Simulation summary

gaseous WO2I, name: iododioxotungsten
functional: ωB97M-V without VV10//ωB97X-D3(BJ)
dipole moment: 2.84 D

alpha-Al2O3, copper substituting for aluminum, charge -1, spin 1/2, about C1 symmetry, nucleus: O with 3 Al at 1.80 to 1.92 Å and 1 Cu at 2.16 Å, 2.16 Å from the atom with the most spin
functional: DD-PBE0 on HSE06 geometries
isotropic ¹⁷O hyperfine coupling a: -7.05 MHz
axial ¹⁷O hyperfine coupling b (A∥ = a + 2b): -3.34 MHz
quadrupole coupling eQVzz/h of ¹⁷O: 2.62 MHz
net spin on the atom (in its Voronoi cell): 0.012 electrons